Simulation summary

Formula	Symmetry	Case	Theory	Remark	Result	experiment
Sc4AsSe3	Cmmm	-	SevenNet-l3i5 (machine-learned potential)	-	Hill-averaged shear modulus G_H 37.38 GPa; E_VRH 98.15 GPa; VRH Poisson's ratio 0.313; polycrystalline longitudinal sound velocity 5.262 km s⁻¹; speed of sound (shear waves, polycrystal) 2.746 km s⁻¹; Θ_D (elastic) 333.7 K	-
VNi7	Fm-3m	-	LDA	doubtful	B_0 259 GPa	-
beta-Ga2O3	-	-	MACE-MPA-0 (machine-learned potential)	-	formation enthalpy -2.02 eV per atom	formation enthalpy = -1089.1 kJ/mol, or -2.2576 eV/atom (monoclinic, 298 K)
Ge3Si2C	Cm	-1% biaxial strain in the (001) plane	GFN1-xTB (tight binding)	-	density of states N(E) averaged over approximately E_F ± 0.2 eV 0.048 states/eV per atom; E(ε) − E(0) 2.206 meV per atom; average in-plane stress (tensile positive) -1.822 GPa	-
Hg2Zn2STe3	Pmmm	-	optB88-vdW	-	density of states N(E) averaged over approximately E_F ± 0.2 eV 0.367 states/eV per atom	-
Na2MnSnO4	P2/m	AFM, alternating (010) planes	r2SCAN	-	ρ_calc 4.985 g/cm3; ⟨d_NN⟩ 2.175 Å	-
CrTi2HfN4	R3m	under an applied pressure of 2 GPa	OFR2	-	total magnetic moment per atom 0.27 μB/atom	-
Pd7Cu	Fm-3m	-	RPA@PBEsol	doubtful: it includes the strain energy of another functional's geometry	formation enthalpy -0.06 eV per atom	-
Sc2ZnSb4	P-4m2	-1.6% biaxial strain in the (001) plane	vdW-DF2	-	atomic volume 27.1 Å³ per atom	-
HgGaBr4	P-1	(001)-plane biaxial strain: +3%	HSE06+D3	-	calculated minimum direct energy gap 3.539 eV; E(ε) − E(0) 1.652 meV per atom; average in-plane stress (tensile positive) 0.328 GPa	-
DyCu2Ga2	I4/mmm	-	PBEsol	-	atomic volume 16.8 Å³ per atom	-
Co4Ga3Pb	P4/mmm	-	PBEsol	-	density of states N(E) averaged over approximately E_F ± 0.2 eV 0.618 states/eV per atom; spin polarization P close to the Fermi level -1.21 %; highest spin magnetic moment among all atomic sites 0.555 Bohr magnetons; local orbital moment on the most magnetic species 0.024 Bohr magnetons	-